DFT results

half-Heusler LuNiSb in F-43m, at 4 GPa | PET-OMAD-S (machine-learned potential) (remark: without LO-TO splitting) | top optical phonon 198 cm⁻¹